DFT results

| Compound | System | Theory | Remark | Soft-mode fraction of the ionic dielectric tensor component ε_ion,bb | Ratio of the soft-mode dielectric strength to the ionic permittivity along c |
|---|---|---|---|---|---|
| anatase TiO2 with 1 Be for Ti and 2 Ta for Ti in 8 formula units | lowest arrangement found, stress-free, space group P1, the ideal anatase cell's axes a ≤ b | DFT (LDA) | the same calculation in r2SCAN+rVV10 missed its lab check; the cell is polar, so this may be a frozen ferroelectric's response | 0.20 | 0.24 |